Calculated properties

I-covered Nb(110) at a coverage of 9.8 I atoms/nm², starting from the clean surface, 0.92 nm² cell by r2SCAN+rVV10 (remark: a rebuilt layer, which a real surface needn't reach; from a provisional projection) => mean ICOHP of the intact back bonds to Nb before the modification (surface Nb bonded to 1 I of the added atoms) -2.03 eV, mean ICOHP of the intact back bonds to Nb after the modification (surface Nb bonded to 1 I of the added atoms) -1.97 eV